Q: What does DFT-LDA give for Co2Fe (space group P-6m2) (at 12 GPa)?
A: The DOS within ~0.2 eV of EF is 1.534 states/eV per atom, the spin polarization near the Fermi level is 6.36 % and the maximum atom-resolved spin moment is 1.331 μ_B.

Task: estimate the PBE+SOC result for Pb3Sn2Si3 (space group P3m1) (at 2 GPa).
Answer: DOS within ~0.2 eV of EF 0.269 states/eV per atom

Task: estimate the r2SCAN+rVV10 result for VMoS2Se2 (space group P-6m2) (at 4.5 GPa).
Answer: DOS within ~0.2 eV of EF 0.071 states/eV per atom, spin polarization near the Fermi level -41.86 % and maximum atom-resolved spin moment 1.027 μ_B

Task: estimate the r2SCAN+rVV10 result for CoFeMo4B4 (space group P4/m) (under biaxial strain of +2% in the (110) plane, other dimensions fixed).
Answer: DOS within ~0.2 eV of EF 0.527 states/eV per atom, spin polarization near the Fermi level -3.14 % and maximum atom-resolved spin moment 2.425 μ_B